rev-vdW-DF2 gives adsorbed NO on Mo(110) with preadsorbed PF₃ at 3.6 per nm² (1.12 nm² cell) a shortest N–Mo bond length between adsorbate and surface of 1.98 angstrom, a shortest O–Mo bond length between adsorbate and surface of 2.04 angstrom and a r(N–O) within the adsorbate of 1.48 angstrom.